When a Cl atom (bonded to Si) of intact adsorbed SiCl4 on hydroxylated monoclinic ZrO2(-111), with 4.5 bridging OH per nm² (coverage 0.75 per nm²) is calculated with PBEsol ΔSCF on r2SCAN+rVV10 geometries (remark: not checked against measurements; partly dissociated, with a bond stretched by over 18%; a bond of the surface opens), the core-level Cl 2p3/2 binding-energy shift (relative to Cl bonded to Si in gaseous SiCl4) is -3.39 eV.
We ran RPBE ΔSCF on r2SCAN+rVV10 geometries on a Cl atom (bonded to Ti of the surface; accepting an H bond from N; one of 2 alike) of reacted Cl2 (split into 2 × Cl (on Ti)) on TiN(111) with NH adsorbed at 100% of the lattice positions that the next N atoms would occupy (1.08 nm⁻² coverage) (remark: not checked against measurements; an idealized termination; other products may be lower) and found that its core-level Cl 2p3/2 binding-energy shift (relative to Cl bonded to Cl in gaseous Cl2, after adding the adsorbate-free surface's work function) is -7.45 eV.